MgWNi14 (No. 123) by r2SCAN => tungsten 5d occupation number per atom 5.1, DOS-weighted average of E − E_F over occupied W 5d states -3.71 eV, nickel 3d occupation number per atom 8.8, DOS-weighted average of E − E_F over occupied Ni 3d states -2.23 eV
K2MnBr4Cl2 (No. 139) by r2SCAN+U+rVV10 => electric field gradient V_zz at K -0.178 ×10²¹ V/m², K quadrupolar asymmetry parameter η_Q 0.00, magnitude of e²qQ/h at the K site 0.259 MHz, frequency of the uppermost K NQR line 0.130 MHz, electric field gradient V_zz at Mn -1.46 ×10²¹ V/m², Mn quadrupolar asymmetry parameter η_Q 0.01